Calculated properties

| Crystal | Symmetry | Method | Remark | Result |
|---|---|---|---|---|
| Ag2ZnSnSTe3 | Cm, monoclinic | PBEsol | without LO-TO splitting | highest zone-center phonon frequency 279 cm⁻¹ |
| NbMo3S2Se6 | P-6m2, hexagonal | HSE06+D3(BJ) | - | computed band gap 0.00 eV |